First-principles data

Calculations on the reaction N-AlMeCl* + NH2 → N-AlMe(NH2)* + Cl (ligand's substitution by a radical; following N-H* + AlMe2Cl → N-AlMeCl* + CH4; the grafted Al is bonded to one N and one NH2 of the surface) on AlN(10-10) with every surface Al capped by one NH₂ and every surface N by one H (0.93 nm² surface cell) with r2SCAN+rVV10 yield a final-state Al–N bond length (new bond) of 1.84 Å.